Simulation summary

crystal, symmetry, case, theory, remark, ω_max(Γ) [cm-1]
C32H34N2O2S2, P-1, at 1.5 GPa, r2SCAN+D3(BJ), without LO-TO splitting, 3238
Ba2PdHg3Ga4, "P-4m2, #115", -, PBEsol, without LO-TO splitting, 187
Ti3FeCu, "Fmmm, #69", -, EAM (force field), without LO-TO splitting, 329
Mo3Pt5, Pmm2, -, EAM (force field), without LO-TO splitting, 210
K2AcBiTe4, "P2/m, #10", -, PET-MAD-S 1.6 (machine-learned potential), without LO-TO splitting, 133
Co3FePdNi3, "P4mm, #99", -, MACE-MPA-0 (machine-learned potential), without LO-TO splitting, 243
AuSbS, "C2/m, #12", -, PET-OMAD-S (machine-learned potential), without LO-TO splitting, 258
AgAuSn, "F-43m, #216", -, PBEsol, without LO-TO splitting, 141
magnesium boron nitride, "P4/mmm, #123", -, PBEsol, without LO-TO splitting, 1740
HgSnBi, "I4mm, #107", -, MACE-MPA-0 (machine-learned potential), without LO-TO splitting, 68
ScNiC2, "Amm2, #38", -, PBEsol, without LO-TO splitting, 1384
Y2MnNi4As3, "P-4m2, #115", -, MACE-MPA-0 (machine-learned potential), without LO-TO splitting, 277